HfNbP2 (R3m) by r2SCAN meta-GGA (remark: doubtful: two programs disagree under PBEsol) => lattice constant c 18.62 Å
VFeF6 (R-3, rhombohedral), (0001) in-plane biaxial strain of +2% by GGA-PBEsol (remark: doubtful) => lattice constant c 13.21 Å, ε⊥ (normal to the (0001) plane) -0.678 %
Pb3Sn2SeTe4 (I4mm, tetragonal), +1.2% [100] uniaxial strain by r2SCAN meta-GGA => lattice constant c 32.27 Å, crystal density 7.220 g/cm^3, average nearest-neighbor distance 3.047 Å, smallest first-neighbour distance of tin 2.830 Å, maximum first-shell bond length around tin 3.427 Å, mean lateral strain ε_lat -0.349 %
CdSiP2 (I-42d, tetragonal), +1% [100] uniaxial strain by HSE06 hybrid DFT => lattice constant c 10.44 Å, crystal density 3.943 g/cm^3, average nearest-neighbor distance 2.335 Å, smallest first-neighbour distance of silicon 2.255 Å, maximum first-shell bond length around silicon 2.258 Å, mean lateral strain ε_lat -0.339 % [measured: unstrained CdSiP2 (chalcopyrite, I-42d): a = 5.678, c = 10.431 Å (298 K), density 4 g/cm³]